Ruthenium incorporated on the iridium sublattice (site 1 of 3) in ordered LaIr2In0.5Ga1.5 (P-4m2) (Ru doping level: 25%) was studied in DFT-HSE06, where its density of electronic states g(E) within roughly 0.4 eV on either side of the Fermi level equals 0.361 states/eV per atom.

Y2CaO4 (Cmcm) was studied in DFT-r2SCAN, where its bulk modulus equals 131 GPa.